DFT (PBE) gives TiO2 (Fd-3m) (+0.75% biaxial strain in the (001) plane) a strain energy per atom of 0.520 meV/atom and an avg. in-plane stress (+ = tension) of 0.451 GPa.